formula; system; theory; remark; result
ZnTe (F-43m) with a substitutional aluminum concentration of 1.1×10²¹ cm⁻³ (6.25% of the zinc sublattice); periodic array of neutral dopants, at the undoped r2SCAN+rVV10 lattice, no spin-orbit coupling; TASK on r2SCAN geometries; "the same calculation in HSE06 missed its lab check; the sampled k-points may miss some valleys"; "Fermi energy referenced to the VBM 3.162 eV; doping-induced increase in optical bandgap 0.635 eV; electron effective mass from the plasma frequency 0.304 m_0; Drude plasma frequency 2.24 eV"
cubic ZnS (F-43m) containing 1.6×10²¹ cm⁻³ substitutional Cl on S sites (6.25% site fraction); periodic array of neutral dopants, at the undoped r2SCAN lattice, no spin-orbit coupling; TASK on r2SCAN geometries; "the same calculation in HSE06 missed its lab check; the sampled k-points may miss some valleys"; "Fermi energy referenced to the VBM 4.670 eV; doping-induced increase in optical bandgap 0.990 eV; electron effective mass from the plasma frequency 0.476 m_0; Drude plasma frequency 2.15 eV"
Zn2SnO4 (P4122) with 6.25% of the Zn sites occupied by Ce (1.5×10²¹ cm⁻³); periodic array of neutral dopants, site beside 4 O, at the undoped r2SCAN lattice, site symmetry 2, no spin-orbit coupling; DFT (r2SCAN); the same calculation in HSE06 missed its lab check; "Fermi energy referenced to the VBM 3.464 eV; doping-induced increase in optical bandgap 1.452 eV; electron effective mass from the plasma frequency 0.483 m_0; Drude plasma frequency 2.10 eV"
3C-SiC (F-43m) with S on 1.56% of the Si sites (7.6×10²⁰ cm⁻³); periodic array of neutral dopants, at the undoped r2SCAN lattice, site symmetry -43m, no spin-orbit coupling; DFT (r2SCAN); "the same calculation in HSE06 missed its lab check; another form is close in energy, and other methods may prefer it"; "Fermi energy referenced to the VBM 2.227 eV; electron effective mass from the plasma frequency 0.396 m_0; Drude plasma frequency 2.30 eV"
substitutionally In-doped w-CdS (P6₃mc), In_Cd at 2.78% site fraction of the Cd sublattice, 5.5×10²⁰ cm⁻³; periodic array of neutral dopants, at the undoped r2SCAN+rVV10 lattice, no spin-orbit coupling; LAK on r2SCAN geometries; the same calculation in HSE06 missed its lab check; "Fermi energy referenced to the VBM 2.785 eV; doping-induced increase in optical bandgap 0.922 eV; electron effective mass from the plasma frequency 0.398 m_0; Drude plasma frequency 1.39 eV"
heavily sulfur-doped GaAlAs2 (P-4m2) with 6.25% arsenic-site substitution (1.4×10²¹ cm⁻³); ordered alloy, periodic array of neutral dopants, at the undoped r2SCAN lattice, no spin-orbit coupling; LAK on r2SCAN geometries; "the same calculation in HSE06 missed its lab check; the sampled k-points may miss some valleys"; "Fermi energy referenced to the VBM 2.257 eV; doping-induced increase in optical bandgap 0.323 eV; electron effective mass from the plasma frequency 0.408 m_0; Drude plasma frequency 2.15 eV"
SnO2 (P42/mnm) with Br on 1.04% of the O sites (5.7×10²⁰ cm⁻³); periodic array of neutral dopants, at the undoped r2SCAN lattice, site symmetry mm2, no spin-orbit coupling; TASK on r2SCAN geometries; "the same calculation in HSE06 missed its lab check; another form is close in energy, and other methods may prefer it"; "Fermi energy referenced to the VBM 3.438 eV; doping-induced increase in optical bandgap 0.913 eV; electron effective mass from the plasma frequency 0.361 m_0; Drude plasma frequency 1.48 eV"
Zn2SnO4 (P4122) with 6.25% of the Zn sites occupied by Mo (1.5×10²¹ cm⁻³); periodic array of neutral dopants, site beside 6 O, at the undoped r2SCAN lattice, no spin-orbit coupling; TASK on r2SCAN geometries; the same calculation in HSE06 missed its lab check; "Fermi energy referenced to the VBM 4.179 eV; doping-induced increase in optical bandgap 1.274 eV; electron effective mass from the plasma frequency 0.505 m_0; Drude plasma frequency 2.05 eV"